{"compound": "D022 HfGa3", "space_group": "I4/mmm, tetragonal", "method": "anisotropic Eliashberg theory in r2SCAN", "superconducting temperature by anisotropic Eliashberg theory in r2SCAN [K]": 0.0}
{"compound": "Zr8C3N4", "space_group": "C2/m", "method": "anisotropic Eliashberg theory in r2SCAN", "superconducting temperature by anisotropic Eliashberg theory in r2SCAN [K]": 0.0}
{"compound": "V3N2", "space_group": "R-3c", "method": "anisotropic Eliashberg theory in r2SCAN", "superconducting temperature by anisotropic Eliashberg theory in r2SCAN [K]": 10.2}
{"compound": "ordered Hf0.75Zr0.25N", "space_group": "P-6m2, hexagonal", "method": "anisotropic Eliashberg theory in r2SCAN", "superconducting temperature by anisotropic Eliashberg theory in r2SCAN [K]": 0.0}
{"compound": "Mo2BC", "space_group": "Cmcm, orthorhombic", "method": "anisotropic Eliashberg theory in r2SCAN", "superconducting temperature by anisotropic Eliashberg theory in r2SCAN [K]": 13.6, "lab value": "superconducting temperature 5.4 K"}
{"compound": "Ca4Cu", "space_group": "C2/m, monoclinic", "method": "anisotropic Eliashberg theory in r2SCAN", "superconducting temperature by anisotropic Eliashberg theory in r2SCAN [K]": 0.0}
{"compound": "Sc2Ni2Sn", "space_group": "P4/mbm, tetragonal", "method": "anisotropic Eliashberg theory in r2SCAN", "superconducting temperature by anisotropic Eliashberg theory in r2SCAN [K]": 0.7}
{"compound": "NiGa5", "space_group": "I4/mcm, tetragonal", "method": "anisotropic Eliashberg theory in r2SCAN", "superconducting temperature by anisotropic Eliashberg theory in r2SCAN [K]": 0.1}